At the a tunnelling model on r2SCAN (our DFT code, on VASP's structure) level, aluminum replacing silicon at site 1 (surrounded by 1 Ge and 3 Si) in atomic layer 5 of sample 4 of an amorphous Ti0.33(Si,Ge)0.67 contact on Si0.5Ge0.5 shows a base-10 logarithm of the contact resistivity in Ω·cm² of -9.43.